MACE-MPA-0 (machine-learned potential) predicts that Zr₄NbGa₃ (space group I4/mcm) has a formation energy per atom of -0.5 eV per atom. BLYP predicts that RePtFe₂ (space group C2/m) (remark: not the ground state; doubtful: it includes the strain energy of another functional's geometry) has a formation energy per atom of 0.1 eV per atom.